Calculated properties

With MACE-MPA-0 (machine-learned potential), we obtain for FeH3 [Pm-3m] a shear modulus (Hill average) of 144.2 GPa, a Young's modulus (Hill average) of 355.5 GPa, an elastic constant C11 of 480.7 GPa, an elastic constant C12 of 92.87 GPa, an elastic constant C44 of 118.0 GPa and a Poisson's ratio (Hill average) of 0.233.
Calculations on Hf6Ga2B [P4/mmm, tetragonal] with MACE-MPA-0 (machine-learned potential) yield a shear modulus (Hill average) of 62.63 GPa, a Young's modulus (Hill average) of 160.8 GPa, an elastic constant C11 of 201.5 GPa, an elastic constant C12 of 85.09 GPa, an elastic constant C13 of 89.73 GPa and an elastic constant C33 of 181.7 GPa.